DFT results

Compound, System, Functional, Remark, Potential energy change ΔE_pot from the resting slab and far-off projectile [eV]
adsorbate-free buckled-dimer Ge(100)-p(2×2) surface, "one impact of a neutral 50 eV Ar atom, incident along the normal, on a line that passes 0.78 Å from Ge 3.0 Å below the top and 1.28 Å from Ge 4.4 Å below the top, slab at 0 K, at the moment of the greatest force on the projectile", r2SCAN+rVV10 on r2SCAN geometries, "not checked against measurements; one trajectory, not a mean", 23.80
adsorbate-free W(110), "one impact of a neutral 50 eV Ar atom, incident at 30° from the normal, on a line that passes 1.73 Å from W at the top and 0.96 Å from W at the top, slab at 0 K, at the moment of the greatest force on the projectile", r2SCAN, "not checked against measurements; one trajectory, not a mean", 33.30
bare Cu(111) plus 9.1 Cl/nm², "one impact of a neutral 15 eV Ar atom, incident along the normal, aimed at a point 0.1 Å from the highest Cu atom, on a line that passes 1.83 Å from Cl 1.6 Å above the top and 1.97 Å from Cl 1.6 Å above the top, slab at 0 K, at the moment of the greatest force on the projectile", r2SCAN+rVV10 on r2SCAN geometries, "not checked against measurements; one trajectory, not a mean", 6.99
self-standing graphene sheet, "one impact of a neutral 15 eV Ar atom, incident along the normal, aimed at a point 0.1 Å from the middle of the widest gap between the top atoms, on a line that passes 1.32 Å from C at the top and 1.36 Å from C at the top, slab at 0 K, at the moment of the greatest force on the projectile", r2SCAN+rVV10 on r2SCAN geometries, "not checked against measurements; one trajectory, not a mean", 9.57